When a (100) slab of titanium iron antimonide TiFeSb in F-43m is calculated with r²SCAN, the specific surface energy is 1.60 J/m2.

When copper(I) oxide in Pn-3m is calculated with r²SCAN, the crystallographic density Dx is 6.21 g/cc, the energy above the convex hull of competing phases is 27 meV atom⁻¹ and the cohesive energy Ec is 4.03 eV per atom. Experiment gives Cu2O (Pn-3m) a density of 6 g/cm³ (cubic) and a cohesive energy of 1094.4 kJ/mol, or 3.7809 eV per atom (standard enthalpy of atomisation at 298 K).

When thallium(III) sulfide in Cc is calculated with r²SCAN+rVV10, the mean atomic volume is 25.8 Å3/atom.

When In2GeTe in I-42d is calculated with r²SCAN+rVV10, the magnetic moment is 0.00 μ_B/atom.

When a strontium nickel niobate(10-11) slab in P-3m1 is calculated with r²SCAN, the specific surface energy is 1.19 J/m2.

We ran r²SCAN on intermetallic Hf2MoIn in Fm-3m and found that its magnetic moment is 0.00 μ_B/atom.

We ran PBEsol+DMFT at 600 K on the cesium vanadium oxide Cs2V3O8 in P4bm and found that its magnetic-ion share of the DMFT DOS at the gap edge where that share is smaller (0 if gapless or if a wide band sets the gap) is 17 %.

We ran HSE06, with r²SCAN's spin-orbit correction on YInSe3 in R3m and found that its calculated absorber band gap in the cell is 1.35 eV.